| Crystal | Symmetry | Case | measured | Theory | Remark | Result |
|---|---|---|---|---|---|---|
| BiSb | - | (11-20) film, about 9 Å thick | - | PBE | - | ionization energy 4.4 eV |
| As2Se3 | C2/m | 2D sheet, 2-layer | - | PBE+D3(BJ) | doubtful: the k-points may have missed a band edge, or a crossing of bands | ionization energy 5.2 eV |
| CuNiRh4S8 | F-43m | - | - | LDA | - | volume 16 Å³ per atom |
| ordered Sn0.5Ge0.5Bi2Te4 | C2/m | - | - | r2SCAN+rVV10 | - | computed smallest direct gap 0.635 eV |
| SrPb | Cmcm | (010) surface, 18.3 Å film | - | PBE | doubtful: it includes the strain energy of another functional's geometry | surface energy 0.3 J/m² |
| TiSi2 | - | (001)-oriented slab, ~8 Å thick, outermost Ti replaced by Ta | - | PBEsol | - | computed band gap 0.0 eV |
| (11-20) ordered Sn0.5Ge0.5Se0.5Te0.5 surface | R3m | 4.2 Å slab | - | HSE06@PBE | - | electron affinity 3.7 eV |
| ordered Mg0.5Cd0.25Zn0.25O | P4/mmm | neutral F_i, 32-atom simulation cell, with respect to the elemental phases | - | SevenNet-0 (machine-learned potential) | - | formation energy -1.1 eV |
| (11-20) GaAl2P3 surface | P3m1 | 5.8 Å slab | - | PBEsol | - | ionization energy 5.6 eV |
| Zn8La4C4As3P | I4mm | - | - | PBE | - | formation energy -0.2 eV per atom |
| V2AlC MAX phase | - | Zn_Al, doped with 12.5% zinc | - | r2SCAN | - | density of states within about 0.4 eV of the Fermi level 0.531 states/eV per atom |
| TaWS4 | Pmma | 2D sheet, number of layers: 1 | - | r2SCAN+SOC | - | density of states within about 0.2 eV of the Fermi level 0.376 states/eV per atom |
| Te11Se | C2 | - | - | PBEsol | - | volume 31 Å³ per atom |
| 2H-CuGaO2 | - | F_O, doped with 25% fluorine | - | PBEsol | - | lattice constant a 3.002 Å; lattice constant c 12.11 Å; mean distance from the doped site to its 4 nearest neighbours 2.268 Å; change in volume per atom 7.938 % |
| zinc-blende GaN | F-43m | (110) surface, 11.1 Å film | GaN (P63mc): ionisation energy = 7.5 eV (p-type; sum of electron affinity and band gap) | PBEsol | - | ionization energy 5.8 eV |
| (010) ordered In0.6Al0.4P0.8Sb0.2 surface | Cm | 6.2 Å slab | - | PBE | - | electron affinity 4.8 eV |
| (001) B19 WIr surface | - | 14.6 Å slab | - | optB86b-vdW | doubtful: it includes the strain energy of another functional's geometry | surface energy 2.9 J/m² |
| La3Y3Nb2O14 | C2 | - | - | r2SCAN | doubtful: the cell and its end members may not have kept one structure | energy of mixing from La3NbO7 and Y3NbO7 in the Cmcm structure 4.693 meV/atom |
| Rb2CaH4 | - | (001)-oriented slab, ~15 Å thick, outermost H replaced by Cl | - | HSE06 | - | electron affinity 1.1 eV |
| Cd4Mg2S5Te | P3m1 | neutral Cd_Te, 48-atom simulation cell, with respect to the elemental phases | - | r2SCAN | doubtful: it includes the strain energy of another functional's geometry | formation energy 3.5 eV |
| Fe2CoNi | P4/mmm | (110) surface, 4.1 Å film | - | PBE | - | density of states within about 0.2 eV of the Fermi level 0.752 states/eV per atom; spin polarisation near the Fermi level -61.63 %; largest spin moment on one atom 2.928 μB |
| YZrB4 | Immm | - | - | PBE | - | density of states within about 0.4 eV of the Fermi level 0.216 states/eV per atom; Drude plasma energy (mean over directions) 4.959 eV; resistivity times mean free path, ρλ (mean over directions) 14.01 10⁻¹⁶ Ω m²; energy of mixing from YB2 and ZrB2 in the P6/mmm structure 21.06 meV/atom |
| (100) Ga2InPAs2 surface | I-4m2 | 8.1 Å slab | - | PBE+D3(BJ) | - | computed band gap 0.9 eV |
| orthorhombic CaCl2 | Pnnm | - | band gap = 10.5 eV (single crystal, XPS and quantum yield) | GLLB-SC | - | computed smallest direct gap 9.791 eV |